Calculated properties

compound; space group; functional; ρλ along the worst axis [×10⁻¹⁶ Ω m²]
LaPd2; Cmcm; DFT (r2SCAN); 30.7